Calculated properties

According to DFT-r2SCAN, KSr4P2I3 (Immm) has a shear modulus of 15 GPa and a Young's modulus of 38 GPa.
At the DFT-r2SCAN level, Fe2MnGa (P21/m) shows a shear modulus of 70 GPa and a Young's modulus of 179 GPa.
At the DFT-r2SCAN level, TiMnIrAl (I-4m2) shows a shear modulus of 69 GPa and a Young's modulus of 181 GPa.
At the DFT-r2SCAN level, Cd2SnGeN4 (Pmn21) shows a shear modulus of 59 GPa and a Young's modulus of 156 GPa.
According to r²SCAN+rVV10, Zn2InAl3Se8 (P-4) has a shear modulus of 25 GPa and a Young's modulus of 64 GPa.
According to DFT-r2SCAN, CaSmSi2 (Pmmn) has a shear modulus of 53 GPa and a Young's modulus of 127 GPa.
According to DFT-r2SCAN, ScPtGa2 (Cmcm) has a shear modulus of 58 GPa and a Young's modulus of 153 GPa.
According to DFT-r2SCAN, Ag4GaTa3O12 (P21/m) has a shear modulus of 86 GPa and a Young's modulus of 225 GPa.
According to r²SCAN+U, FeCrO(PO4) (Pnnm) has a shear modulus of 46 GPa and a Young's modulus of 122 GPa.
According to DFT-r2SCAN, MoFeSi (F-43m) has a shear modulus of 124 GPa and a Young's modulus of 316 GPa.
At the DFT-r2SCAN level, InAlN2 (Pna21) shows a shear modulus of 90 GPa and a Young's modulus of 230 GPa.
At the r²SCAN+rVV10 level, Ba2ThTe4 (I-42d) shows a shear modulus of 24 GPa and a Young's modulus of 61 GPa.
According to r²SCAN+rVV10, Hg3Cd2Be5Te10 (C2) has a shear modulus of 25 GPa and a Young's modulus of 64 GPa.
According to DFT-r2SCAN, D019 Ni3In has a shear modulus of 65 GPa and a Young's modulus of 173 GPa.
According to DFT-r2SCAN, Rb2Ti6O13 (C2/m) has a shear modulus of 61 GPa and a Young's modulus of 158 GPa.
At the r²SCAN+rVV10 level, K2TlGaTe4 (I-42m) shows a shear modulus of 13 GPa and a Young's modulus of 33 GPa.
At the DFT-r2SCAN level, ScPt4 (P4/m) shows a shear modulus of 90 GPa and a Young's modulus of 239 GPa.
At the DFT-r2SCAN level, Mo2P (Pnma) shows a shear modulus of 112 GPa and a Young's modulus of 291 GPa.
At the r²SCAN+rVV10 level, Sc2SiAs (Cmcm) shows a shear modulus of 63 GPa and a Young's modulus of 156 GPa.
At the DFT-r2SCAN level, TaNbIr (Cmmm) shows a shear modulus of 120 GPa and a Young's modulus of 311 GPa.
At the DFT-r2SCAN level, Ca8In2O11 (Cmcm) shows a shear modulus of 62 GPa and a Young's modulus of 160 GPa.
At the DFT-r2SCAN level, AgIn5Hf2(BO3)8 (P63/m) shows a shear modulus of 50 GPa and a Young's modulus of 134 GPa.
At the DFT-r2SCAN level, Cu3Au-type Pt3Pb shows a shear modulus of 47 GPa and a Young's modulus of 130 GPa.
According to DFT-r2SCAN, Li2ThTe3 (Fddd) has a shear modulus of 14 GPa and a Young's modulus of 35 GPa.